Calculated properties

[DFT-r2SCAN] intermetallic Ti5AgGa3 in P6_3/mcm: Bader partial charge averaged over Ti sites = 0.96 e, Bader partial charge averaged over Ag sites = -0.56 e, Bader partial charge averaged over Ga sites = -1.41 e
[DFT-r2SCAN] intermetallic Ca3MgPd8 in R3m: Bader partial charge averaged over Ca sites = 1.38 e, Bader partial charge averaged over Mg sites = 1.52 e, Bader partial charge averaged over Pd sites = -0.71 e
[r²SCAN+rVV10] potassium silver lanthanum bromide (K2AgLaBr6) in P2_1/c: Bader partial charge averaged over K sites = 0.85 e, Bader partial charge averaged over Ag sites = 0.56 e, Bader partial charge averaged over La sites = 1.99 e, Bader partial charge averaged over Br sites = -0.71 e
[r²SCAN+rVV10] RbPtP in P-6m2: Bader partial charge averaged over Rb sites = 0.75 e, Bader partial charge averaged over Pt sites = -0.61 e, Bader partial charge averaged over P sites = -0.15 e
[DFT-r2SCAN] intermetallic Ba2Ag2In3 in C2/m: Bader partial charge averaged over Ba sites = 1.16 e, Bader partial charge averaged over Ag sites = -0.66 e, Bader partial charge averaged over In sites = -0.33 e
[r²SCAN+U] CrTiSbO6 in P4_2nm: Bader partial charge averaged over Cr sites = 1.94 e, Bader partial charge averaged over Ti sites = 2.44 e, Bader partial charge averaged over Sb sites = 3.11 e, Bader partial charge averaged over O sites = -1.25 e
[r²SCAN+rVV10] NbOBr2 in C2: Bader partial charge averaged over Nb sites = 2.14 e, Bader partial charge averaged over O sites = -1.12 e, Bader partial charge averaged over Br sites = -0.51 e
[DFT-r2SCAN] Y2NbPd9 in P4/mmm: Bader partial charge averaged over Y sites = 1.72 e, Bader partial charge averaged over Nb sites = 1.52 e, Bader partial charge averaged over Pd sites = -0.55 e
[DFT-r2SCAN] intermetallic RuRh3Ga4 in P4/mmm: Bader partial charge averaged over Ru sites = -0.60 e, Bader partial charge averaged over Rh sites = -0.68 e, Bader partial charge averaged over Ga sites = 0.66 e
[DFT-r2SCAN] potassium palladium neptunium sulfide (K2Pd2NpS4) in C2/m: Bader partial charge averaged over K sites = 0.82 e, Bader partial charge averaged over Pd sites = 0.15 e, Bader partial charge averaged over Np sites = 1.96 e, Bader partial charge averaged over S sites = -0.97 e
[r²SCAN+U] iron orthovanadate in Pnc2: Bader partial charge averaged over Fe sites = 1.98 e, Bader partial charge averaged over V sites = 2.37 e, Bader partial charge averaged over O sites = -1.09 e
[DFT-r2SCAN] Mg3Pd2Ga4 in C2/m: Bader partial charge averaged over Mg sites = 1.60 e, Bader partial charge averaged over Pd sites = -1.52 e, Bader partial charge averaged over Ga sites = -0.44 e
[DFT-r2SCAN] strontium calcium rhodium oxide (Sr3CaRhO6) in R-3c: Bader partial charge averaged over Sr sites = 1.59 e, Bader partial charge averaged over Ca sites = 1.51 e, Bader partial charge averaged over Rh sites = 1.47 e, Bader partial charge averaged over O sites = -1.29 e
[r²SCAN+rVV10] K7O2Br3 in I4/mmm: Bader partial charge averaged over K sites = 0.80 e, Bader partial charge averaged over O sites = -1.52 e, Bader partial charge averaged over Br sites = -0.85 e
[DFT-r2SCAN] yttrium tantalum niobium germanide (Y2TaNbGe2) in P-4m2: Bader partial charge averaged over Y sites = 1.51 e, Bader partial charge averaged over Ta sites = 0.37 e, Bader partial charge averaged over Nb sites = 0.43 e, Bader partial charge averaged over Ge sites = -1.90 e
[r²SCAN+U] Ag2Ni3(HPO4)(PO4)2 in Ima2: Bader partial charge averaged over Ag sites = 0.73 e, Bader partial charge averaged over Ni sites = 1.41 e, Bader partial charge averaged over H sites = 0.66 e, Bader partial charge averaged over P sites = 3.84 e, Bader partial charge averaged over O sites = -1.49 e
[DFT-r2SCAN] scandium tantalum niobium carbide (Sc3Ta2NbC6) in C2/m: Bader partial charge averaged over Sc sites = 1.73 e, Bader partial charge averaged over Ta sites = 2.10 e, Bader partial charge averaged over Nb sites = 1.96 e, Bader partial charge averaged over C sites = -1.89 e
[r²SCAN+rVV10] sodium zinc bromide (Na4ZnBr6) in Cc: Bader partial charge averaged over Na sites = 0.88 e, Bader partial charge averaged over Zn sites = 1.00 e, Bader partial charge averaged over Br sites = -0.75 e
[DFT-r2SCAN] bismuth aluminum oxide (Bi3AlO6) in Cmc2_1: Bader partial charge averaged over Bi sites = 1.95 e, Bader partial charge averaged over Al sites = 2.54 e, Bader partial charge averaged over O sites = -1.40 e
[DFT-r2SCAN] Hf2ZrIrAg2Al3 in Amm2: Bader partial charge averaged over Hf sites = 1.59 e, Bader partial charge averaged over Zr sites = 1.57 e, Bader partial charge averaged over Ir sites = -4.21 e, Bader partial charge averaged over Ag sites = -2.41 e, Bader partial charge averaged over Al sites = 1.42 e
[DFT-r2SCAN] intermetallic SrFe2Rh3 in P6/mmm: Bader partial charge averaged over Sr sites = 1.38 e, Bader partial charge averaged over Fe sites = 0.46 e, Bader partial charge averaged over Rh sites = -0.77 e
[r²SCAN+U] NiCr2V3(PO4)6 in P1: Bader partial charge averaged over Ni sites = 1.46 e, Bader partial charge averaged over Cr sites = 1.99 e, Bader partial charge averaged over V sites = 2.14 e, Bader partial charge averaged over P sites = 3.90 e, Bader partial charge averaged over O sites = -1.47 e
[r²SCAN+rVV10] Nb2VTe4Se2 in P3m1: Bader partial charge averaged over Nb sites = 1.18 e, Bader partial charge averaged over V sites = 1.39 e, Bader partial charge averaged over Te sites = -0.57 e, Bader partial charge averaged over Se sites = -0.73 e
[DFT-r2SCAN] cerium neptunium sulfide (Ce2Np2S7) in Imm2: Bader partial charge averaged over Ce sites = 1.94 e, Bader partial charge averaged over Np sites = 2.00 e, Bader partial charge averaged over S sites = -1.12 e